{"compound": "initially unpassivated palladium (111) surface with hydrogen adsorbed to an areal density of 11.4 atoms/nm²", "system": "reaction H(g) → H(surface), 0.79 nm² slab cell", "method": "r²SCAN+rVV10", "remark": "this method missed its lab check; r2SCAN+rVV10's magnetism here may be an artefact", "mean energy change of the reaction on going from zero to this coverage [eV]": -2.92}
{"compound": "TiN(100), bare before modification, with each of 2.8 N per nm² replaced by 3 F", "system": "reaction N(surface) + 3/2 F2(g) → 3 F(surface) + 1/2 N2(g), 0.71 nm² slab cell", "method": "RPBE//r²SCAN+rVV10", "remark": "not checked against measurements; a rebuilt layer, which a real surface needn't reach", "mean energy change of the reaction on going from zero to this coverage [eV]": -9.82}